{"formula": "TlF", "sg": "Pmmn", "case": "(010) surface, 4.4 Å film", "xc": "WC", "conduction band minimum below the vacuum level [eV]": 2.01}